| Crystal | Space group | Method | States at Fermi level [per eV per atom] |
|---|---|---|---|
| PdHfSrLi | P4/nmm | r2SCAN | 0.452 |